Calculations on NaSbTe2 [R-3m] with r²SCAN+rVV10 yield a D_calc of 5.33 g/cm3, a decomposition energy ΔEd (compound minus competing phases) of -31 meV/atom and an E_coh per atom of 2.75 eV/atom. As measured, NaSbTe2 (cubic, Fm-3m) has a density of 5.24 g/cm³ (X-ray density, metastable, quenched). With r²SCAN+D4, we obtain for LaOI [#129] a D_calc of 5.83 g/cm3 and a decomposition energy ΔEd (compound minus competing phases) of -180 meV/atom.